Compound	Symmetry	Case	Theory	Result
(0001)-oriented GdKS2 surface	R-3m	top layer half a layer of K, then S	r2SCAN+rVV10	moment within spheres of topmost atoms (Gd) 6.96 μB
(103)-oriented Fe2Ca3O5Cl2 surface	I4/mmm	top layer half a layer of Ca, then Cl	r2SCAN+U+rVV10	moment within spheres of topmost atoms (Fe) 3.68 μB
(010)-oriented FeMn2Sr8N8 surface	C2/m	top layer FeMn2Sr8N8, then FeMn2Sr8N8	r2SCAN meta-GGA	moment within spheres of topmost atoms (Mn) 0.41 μB; moment within spheres of topmost atoms (Fe) 2.55 μB
(11-1)-oriented GdB3O6 surface	C2/c	top layer B (out of BO), then half a layer of O, B, O (out of BO) and O	r2SCAN meta-GGA	moment within spheres of topmost atoms (Gd) 6.82 μB